Calculated properties

Within rev-vdW-DF2//r2SCAN+rVV10, the reaction Hf(MeCp)2Me(OMe) → Hf(MeCp)2(OMe)* + Me* (opening one of the surface's Si-O bonds; Hf(MeCp)2Me(OMe) = methoxo(methyl)bis(methylcyclopentadienyl)hafnium) on dehydrated amorphous SiO₂ with 1.4 free OH groups per nm² and strained, exposed Si atoms (1.45 nm² supercell) (remark: r2SCAN+rVV10 missed its lab check on barriers; a higher saddle may lie on the way; one patch of a glass that a learned potential made; the slab has a lower form) is found to have an activation barrier (from the adsorbed state) of 0.80 eV and a transition-state energy (relative to the separated reactants) of -1.03 eV.
The reaction O-H* + MoO2(acac)2 → O-MoO2(acac)* + Hacac (MoO2(acac)2 = bis(acetylacetonato)dioxomolybdenum) at a full inhibitor layer of acetic acid (bound by AcOH + OH* → C2H3O2* + H2O; 5.4 per nm²) on a-Al₂O₃ (7.2 OH/nm²) (1.11 nm² supercell) was studied in HSE06-D3(BJ)//r2SCAN+rVV10 (remark: not checked against measurements; crowded by its periodic images; one patch of a glass that a learned potential made; the inhibitors move aside, over an unknown barrier; the reference layer relaxed to a lower form; the slab has a lower form), where its activation barrier (from the adsorbed state) equals 2.77 eV.
The reaction Ru(cymene)(chd) → Ru(chd)* + cymene* (Ru(cymene)(chd) = (1,3-cyclohexadiene)(p-cymene)ruthenium) at a full inhibitor layer of acetylacetone (enol) (bound by Hacac → C5H7O2* + ½ H2; 3.4 per nm²), less one molecule per cell, on bare TiN(100) (1.78 nm² cell) was studied in rev-vdW-DF2//r2SCAN+rVV10 (remark: not checked against measurements; from a constrained structure, not a true saddle; its electronic state is in doubt), where its activation barrier (from the adsorbed state) equals 5.42 eV.
The reaction pyridine → C5H4N* + H* (by C-H scission, with the H going to the surface's N) on distorted bare cubic TaN(100) surface (1.54 nm² supercell) was studied in rev-vdW-DF2//r2SCAN+rVV10 (remark: r2SCAN+rVV10 missed its lab check on barriers; a structure isn't fully relaxed; its electronic state is in doubt; the ideal slab's distortion is peculiar to this cell), where its activation barrier (from the adsorbed state) equals 1.76 eV and its transition-state energy (relative to the separated reactants) equals -0.46 eV.
Within r2SCAN+rVV10, the reaction O-H* + Ru(PhEt)(Et-chd) → O-Ru(Et-chd)(PhEt·H)* (Ru(PhEt)(Et-chd) = (1-ethyl-1,4-cyclohexadiene)(ethylbenzene)ruthenium) on a-Si₂N₂O surface with 1.7 NH₂ nm⁻², 3.4 OH nm⁻² and 3.4 NH nm⁻² (1.18 nm² supercell) (remark: this method missed its lab check on barriers; a higher saddle may lie on the way; a lower path may exist; an unconfirmed saddle; crowded by its periodic images; its edge-sharing tetrahedra may be unusually reactive; one patch of a glass that a learned potential made; the slab has a lower form) is found to have an activation barrier (from the adsorbed state) of 1.52 eV and a transition-state energy (relative to the separated reactants) of 0.53 eV.
Within optB88-vdW//r2SCAN+rVV10, the reaction MoO2(acac)* + H2 → MoHO2* + Hacac on amorphous TiO2 with 4.1 OH per nm², carrying the product of O-H* + MoO2(acac)2 → O-MoO2(acac)* + Hacac (1.46 nm² cell) (remark: not checked against measurements; a higher saddle may lie on the way; one patch of a glass that a learned potential made; the precursor's own reaction is doubtful) is found to have an activation barrier (from the adsorbed state) of 1.60 eV and a transition-state energy (relative to the separated reactants) of 1.47 eV.
The reaction MoO2Cl2 → MoO2Cl2 (which only trades Cl with the surface, and is left with no bond to it) on Cu(100), with half a layer of Cl in fourfold hollows (c(2×2)) (1.01 nm² cell) was studied in r2SCAN+rVV10 (remark: this method missed its lab check on barriers; a higher saddle may lie on the way; the saddle may be that of another motion), where its activation barrier (from the adsorbed state) equals 0.62 eV and its transition-state energy (relative to the separated reactants) equals 0.19 eV.
The reaction C2H3O2* + H2O → AcOH + OH* at a full inhibitor layer of acetic acid (bound by AcOH + OH* → C2H3O2* + H2O; 6.7 per nm²) on a-HfO₂ (6.7 OH/nm²) (1.19 nm² supercell) was studied in HSE06-D3(BJ)//r2SCAN+rVV10 (remark: r2SCAN+rVV10 missed its lab check on layers' densities and losses; a lower path may exist; an unconfirmed saddle; one patch of a glass that a learned potential made; the top comes before the co-reactant splits), where its activation barrier (from the adsorbed state) equals 1.20 eV and its transition-state energy (relative to the separated reactants) equals 0.61 eV.
Within optB88-vdW//r2SCAN+rVV10, the reaction C4H9S* + H2O → BuSH + OH* at a full inhibitor layer of butanethiol (bound by BuSH + OH* → C4H9S* + H2O; 3.8 per nm²) on model ruthenium native oxide, disordered RuO₂ on Ru(0001), OH density 3.8 per nm² (1.57 nm² supercell) (remark: r2SCAN+rVV10 missed its lab check on layers' densities and losses; a higher saddle may lie on the way; a structure isn't fully relaxed; its electronic state is in doubt; one patch of a glass that a learned potential made) is found to have an activation barrier (from the adsorbed state) of 1.85 eV and a transition-state energy (relative to the separated reactants) of 1.08 eV.
The reaction Ru(EtCp)2 → Ru(EtCp)* + EtCp* (Ru(EtCp)2 = bis(ethylcyclopentadienyl)ruthenium) at a full inhibitor layer of aniline (bound by aniline → C6H6N* + ½ H2; 3.0 per nm²) on bare Rh(111) (0.99 nm² cell) was studied in optB88-vdW//r2SCAN+rVV10 (remark: not checked against measurements; an unconfirmed saddle; crowded by its periodic images; its electronic state is in doubt; r2SCAN+rVV10's magnetism here may be an artefact; the inhibitors move aside, over an unknown barrier), where its activation barrier (from the adsorbed state) equals 3.96 eV.
Within optB88-vdW//r2SCAN+rVV10, the reaction RuCp2 → Ru(C5H5)* + C5H5* (opening one of the surface's Si-Si bonds; RuCp2 = bis(cyclopentadienyl)ruthenium) on Si(100) (2×1) reconstructed surface with every dimer atom capped by one Cl (1.18 nm² supercell) (remark: r2SCAN+rVV10 missed its lab check on barriers) is found to have an activation barrier (from the adsorbed state) of 3.48 eV and a transition-state energy (relative to the separated reactants) of 2.79 eV.
Within ωB97M-V//r2SCAN+rVV10, the reaction Ru(EtCp)2 → Ru(EtCp)* + EtCp* (Ru(EtCp)2 = bis(ethylcyclopentadienyl)ruthenium) on hydroxylated (0001) face of hexagonal La₂O₃ at an areal OH density of 10.0 nm⁻² (1.20 nm² supercell) (remark: r2SCAN+rVV10 missed its lab check on barriers; crowded by its periodic images; the saddle covers only part of the step; the slab has a lower form; the surface has many forms, and lower ones may exist) is found to have an activation barrier (from the adsorbed state) of 3.09 eV and a transition-state energy (relative to the separated reactants) of 2.05 eV.
Within ωB97M-V//r2SCAN+rVV10, the reaction Si-H* + HfCp(NMe2)3 → Si-NMe2* + HfH(C5H5)(NMe2)2 (HfCp(NMe2)3 = (cyclopentadienyl)tris(dimethylamido)hafnium) on β-Si₃N₄(0001) slab with coverages of 6.0 nm⁻² for Si-H and 6.0 nm⁻² for NH (1.50 nm² supercell) (remark: r2SCAN+rVV10 missed its lab check on barriers) is found to have an activation barrier (from the adsorbed state) of 1.58 eV and a transition-state energy (relative to the separated reactants) of 0.67 eV.
Within r2SCAN+rVV10, the reaction Hf(NMe2)4 → Hf(NMe2)3* + NMe2* (Hf(NMe2)4 = tetrakis(dimethylamido)hafnium) on pristine Ir(111) (1.02 nm² supercell) (remark: this method missed its lab check on barriers; crowded by its periodic images; the saddle may be that of another motion) is found to have an activation barrier (from the adsorbed state) of 0.81 eV and a transition-state energy (relative to the separated reactants) of -3.30 eV.
The reaction C2H3O2* + H2O → AcOH + OH* at a full inhibitor layer of acetic acid (bound by AcOH → C2H3O2* + H*; 3.2 per nm²) on clean C54-TiSi₂(001) (1.57 nm² supercell) was studied in r2SCAN+rVV10 (remark: this method missed its lab check on layers' densities and losses; includes a rearrangement of the surface; the slab has a lower form), where its activation barrier (from the adsorbed state) equals 0.72 eV.
The reaction Ru(EtCp)* + H2 → RuH(EtCp)* + H* (with that H on an atom that held the fragment) on amorphous MoO3 with 4.1 OH per nm² (a model of molybdenum's native oxide), carrying the product of O-H* + Ru(EtCp)2 → O-Ru(EtCp)* + EtCpH (1.46 nm² supercell) was studied in HSE06-D3(BJ)//r2SCAN+rVV10 (remark: not checked against measurements; from a constrained structure, not a true saddle; one patch of a glass that a learned potential made; the reference surface relaxed to a lower form), where its activation barrier (from the adsorbed state) equals 0.68 eV and its transition-state energy (relative to the separated reactants) equals 0.56 eV.
The reaction [C3H2N2]H* + MoCl5 → [C3H2N2]MoCl4* + HCl at a full inhibitor layer of imidazole (bound by imidazole → C3H3N2* + ½ H2; 6.1 per nm²) on pristine W(110) (1.48 nm² supercell) was studied in optB88-vdW//r2SCAN+rVV10 (remark: not checked against measurements; from a constrained structure, not a true saddle; the adsorbed precursor is ionized, so this holds only at about one per cell), where its activation barrier (from the adsorbed state) equals 2.49 eV.
Within r2SCAN+rVV10, the reaction Ru(tmm)(CO)3 → Ru(tmm)(CO)2* + CO* (Ru(tmm)(CO)3 = tricarbonyl(trimethylenemethane)ruthenium) on Co(0001), with a full layer of H in fcc hollows (0.84 nm² cell) (remark: this method missed its lab check on barriers; a lower path may exist) is found to have an activation barrier (from the adsorbed state) of 1.92 eV and a transition-state energy (relative to the separated reactants) of 1.41 eV.
The reaction Ge-H* + RuO4 → Ge-(RuO4·H)* on Ge(100) (2×1) reconstructed surface with every dimer atom capped by one H (1.28 nm² supercell) was studied in r2SCAN+rVV10 (remark: this method missed its lab check on barriers; a lower path may exist; an electron probably moves on adsorption; the path was followed in a higher electronic state), where its activation barrier (from the adsorbed state) equals 0.17 eV.
The reaction Hf(NMe2)4 → Hf(NMe2)3* + NMe2* (Hf(NMe2)4 = tetrakis(dimethylamido)hafnium) on 0.25 ML O(hcp)/Ru(0001) in the (2×2) phase (1.01 nm² supercell) was studied in rev-vdW-DF2//r2SCAN+rVV10 (remark: r2SCAN+rVV10 missed its lab check on barriers; an approximate top, which may be no true saddle; crowded by its periodic images; the saddle may be that of another motion), where its activation barrier (from the adsorbed state) equals 0.23 eV.
Within r2SCAN+rVV10, the reaction Hf(OiPr)4 → C12H27HfO4* + H* (by C-H scission; Hf(OiPr)4 = tetraisopropoxohafnium) on pristine Pt(111) (1.67 nm² supercell) (remark: this method missed its lab check on barriers; its electronic state is in doubt) is found to have an activation barrier (from the adsorbed state) of 0.44 eV and a transition-state energy (relative to the separated reactants) of -2.60 eV.
Within rev-vdW-DF2//r2SCAN+rVV10, the reaction Ru(EtCp)* + H2 → RuH* + EtCpH on a-Ta₂O₅/O-Ru(EtCp)* with 4.7 OH nm⁻², formed via O-H* + Ru(EtCp)(NC4H4) → O-Ru(EtCp)* + pyrrole (1.27 nm² supercell) (remark: not checked against measurements; a lower path may exist; one patch of a glass that a learned potential made; the slab has a lower form) is found to have an activation barrier (from the adsorbed state) of 1.16 eV and a transition-state energy (relative to the separated reactants) of 0.85 eV.
Within rev-vdW-DF2//r2SCAN+rVV10, the reaction Ru(dmbd)(CO)3 → Ru(dmbd)(CO)2* + CO (Ru(dmbd)(CO)3 = tricarbonyl(2,3-dimethylbutadiene)ruthenium) on hydroxylated (0001) surface of wurtzite ZnO with 5.6 bridging OH groups per nm² (1.08 nm² supercell) (remark: r2SCAN+rVV10 missed its lab check on barriers; a lower, reacted state exists; the polar slab has an unscreened field) is found to have an activation barrier (from the adsorbed state) of 1.33 eV.
Within r2SCAN+rVV10, the reaction MoCl5 → MoCl4* + Cl* at a full inhibitor layer of (dimethylamino)dimethyl(octyl)silane (bound by SiMe2(nOct)(NMe2) → SiC12H28N* + ½ H2; 2.6 per nm²) on pristine Mo(110) (1.54 nm² supercell) (remark: not checked against measurements; from a constrained structure, not a true saddle; the adsorbed precursor is ionized, so this holds only at about one per cell) is found to have an activation barrier (from the adsorbed state) of 1.25 eV.
Within r2SCAN+rVV10, the reaction O-H* + MoO2Cl2 → O-MoOCl2(OH)* on GaN(0001) fully covered by OH and H₂O in a 3:1 ratio, one per top Ga site (1.05 nm² supercell) (remark: this method missed its lab check on barriers; includes a rearrangement of the surface; other bonds change too; the polar slab has an unscreened field; the slab has a lower form) is found to have an activation barrier (from the adsorbed state) of 0.89 eV.
The reaction MoF5* + H2 → MoHF4* + HF on copper native-oxide model Cu₂O(100) (5.6 bridging OH nm⁻²) with the O-MoF₅* formed by O-H* + MoF₆ → O-MoF₅* + HF (1.43 nm² supercell) was studied in rev-vdW-DF2//r2SCAN+rVV10 (remark: not checked against measurements; a lower path may exist; a spin crossing wasn't calculated; the precursor's own reaction is doubtful; the saddle covers only part of the step), where its activation barrier (from the adsorbed state) equals 1.28 eV and its transition-state energy (relative to the separated reactants) equals 1.23 eV.
Within optB88-vdW//r2SCAN+rVV10, the reaction O-H* + MoO2Cl2 → O-MoOCl2(OH)* on rutile SnO₂(110), hydroxylated (terminal OH: 4.7 nm⁻², bridging OH: 4.7 nm⁻²) (1.29 nm² supercell) (remark: r2SCAN+rVV10 missed its lab check on barriers; a lower path may exist; other bonds change too; sensitive to the slab's thickness) is found to have an activation barrier (from the adsorbed state) of 0.47 eV and a transition-state energy (relative to the separated reactants) of -0.40 eV.
Within rev-vdW-DF2//r2SCAN+rVV10, the reaction Mo(cht)(CO)2* + H2 → MoH(CO)2(cht·H)* (and then MoC9H10O2 leaves to the gas) on AlN(0001), with NH2 on three in four of the top Al atoms and NH3 on the rest, carrying the product of Mo(cht)(CO)3 → Mo(cht)(CO)2* + CO (1.00 nm² cell) (remark: not checked against measurements; the polar slab has an unscreened field) is found to have an activation barrier (from the adsorbed state) of 1.55 eV, a transition-state energy (relative to the separated reactants) of 1.45 eV, a reaction energy (from the separated reactants to the adsorbed products) of 0.16 eV, a reaction energy (from the separated reactants to the separated products) of 0.72 eV and a desorption energy of the gaseous product of 0.57 eV.
Within r2SCAN+rVV10, the reaction MoF6 → MoF5* + F* (with one of the surface's O pulled off it and onto the Mo) on a-InGaZnO₄ (6.9 OH/nm²) (1.16 nm² supercell) (remark: this method missed its lab check on barriers; a lower, reacted state exists; an approximate top, which may be no true saddle; includes a rearrangement of the surface; one patch of a glass that a learned potential made; other bonds change too; the saddle covers only part of the step; the saddle may be that of another motion; the slab has a lower form) is found to have an activation barrier (from the adsorbed state) of 0.18 eV.
The reaction Ru(EtCp)(dmpd) → C14H19Ru* + H* (by C-H scission; Ru(EtCp)(dmpd) = (2,4-dimethylpentadienyl)(ethylcyclopentadienyl)ruthenium) on amorphous WO₃ with 4.1 OH/nm² (model of the native oxide on W) (1.46 nm² supercell) was studied in rev-vdW-DF2//r2SCAN+rVV10 (remark: r2SCAN+rVV10 missed its lab check on barriers; from a constrained structure, not a true saddle; one patch of a glass that a learned potential made), where its activation barrier (from the adsorbed state) equals 2.03 eV and its transition-state energy (relative to the separated reactants) equals 1.11 eV.
Within rev-vdW-DF2//r2SCAN+rVV10, the reaction Si-H* + Hf(MeCp)2Me(OMe) → Si-Me* + HfH(MeCp)2(OMe) (Hf(MeCp)2Me(OMe) = methoxo(methyl)bis(methylcyclopentadienyl)hafnium) on hydrogen-terminated 4H-SiC(0001) surface with one H bonded to each topmost Si (0.98 nm² supercell) (remark: r2SCAN+rVV10 missed its lab check on barriers; a lower path may exist; on the hexagonally stacked one of this polytype's two terraces) is found to have an activation barrier (from the adsorbed state) of 2.51 eV and a transition-state energy (relative to the separated reactants) of 1.92 eV.